With DFT-HSE06, we obtain for CsBe4(BO3)3 (Pnma) a calculated bandgap of 7.2 eV. Calculations on DyMn₆Sn₆ (P6/mmm) with DFT-r2SCAN yield a stiffness coefficient c11 of 120 GPa, a stiffness coefficient c12 of 22.8 GPa, a stiffness coefficient c13 of 33.7 GPa, a stiffness coefficient c33 of 173 GPa and a stiffness coefficient c44 of 46.5 GPa. With r²SCAN+SOC, we obtain for K₂Be₃SiAs₄ (C222) a SOC-induced valence-band spin splitting of 0.00 meV, a spin splitting ΔCB of 0.00 meV and a conduction-band spin-splitting coefficient α of 0.06 eV Å. With DFT-r2SCAN, we obtain for Sc₂InP (R3̄m) a reflectance trough wavelength of 740 nm and a R at the reflectance dip of 44 %.